Calculated properties

A neutral Cu-on-Al antisite defect in Heusler HfCu2Al (32 atoms per supercell, pure elements as reference) was studied in PET-OMat-S (machine-learned potential), where its defect formation energy equals 0.59 eV. A neutral In vacancy (next to 4 P) in monoclinic In2Ga3P4As in No. 8 (30 atoms per supercell, pure elements as reference) was studied in GGA-PBEsol, where its defect formation energy equals 3.72 eV. Within HSE, a neutral Fr vacancy in tetragonal FrInO2 in No. 122 (32 atoms per supercell, pure elements as reference) (remark: doubtful: it includes the strain energy of another functional's geometry) is found to have a defect formation energy of 3.99 eV. Neutral H in an interstitial position in rhombohedral Mg2IrAl3 in No. 166 (24 atoms per supercell, pure elements as reference) was studied in r2SCAN+SOC (remark: doubtful: it includes the strain energy of another functional's geometry), where its defect formation energy equals 0.45 eV.